Calculated properties

Crystal & Space group & System & Method & Remark & Result \\
\hline
γ-TiCu & P4/nmm & at 8 GPa & PBE & without LO-TO splitting & highest zone-center phonon frequency 322 cm⁻¹ \\
TiTaCSi & R3m & 3 GPa & PBE & - & calculated band gap 0.00 eV \\
ScBiAl$_2$O$_6$ & P4/mmm & - & MACE-MPA-0 (machine-learned potential) & without LO-TO splitting & highest zone-center phonon frequency 848 cm⁻¹ \\
SnGeO$_4$ & I4$_1$/a & - & PBE & - & volume 10.8 Å³ per atom \\
silver & - & -1.5% axial strain in the [110] direction & MACE-MPA-0 (machine-learned potential) & - & energy relative to the unstrained cell 1.041 meV/atom; uniaxial stress, positive in tension -1.292 GPa \\
SbTaP₂I₂ & P6̄m2, #187 & at 1.5 GPa & PBEsol & - & density of states within about 0.2 eV of the Fermi level 0.412 states/eV per atom \\
TaNiAl2 & I-4m2 & +1% uniaxial strain along [110] & LDA & - & volume 14.0 Å³ per atom \\
NbVO$_5$ & Cm & (010) biaxial strain, ε = +2.4% & PBEsol & doubtful & lattice constant c 4.106 Å \\